First-principles data

HSE06-D3(BJ)//r2SCAN+rVV10 with a CCSD(T) cluster correction run on amorphous SiO2 with 4.1 OH per nm², etch step (*O)SiF3 + HCl(g) + NH3(g) → *OH + NH3(g) + SiClF3(g) (HCl breaking the last Si-O back bond, with NH3 as the proton's relay; once the site has reacted with 2 HF), at the Si that starts bonded to F at 1.56, F at 1.57, F at 1.57 and O at 1.60 Å, whose 1.60 Å bond breaks, 1.45 nm² cell (remark: r2SCAN+rVV10 missed its lab check on barriers; a barrierless path may exist; a higher saddle may lie on the way; a proton is already shared or passed in the adsorbed state; one patch of a glass that a learned potential made; one site of one small amorphous model; the saddle covers only a later part of the step; the surface is metastable, as it has a lower form) finished: ΔE‡ relative to the adsorbed reactants = 1.33 eV, overall E_a (max. rise from any state to a later one, incl. desorption) = 1.97 eV
PBE0-D3(BJ)//ωB97X-D3(BJ) run on gas-phase dissociation W(C2Me2)(CO)5 → W(CO)5 + MeC≡CMe, C2Me2: 2-butyne (remark: not checked against measurements) finished: ΔE_diss(0 K) = 1.37 eV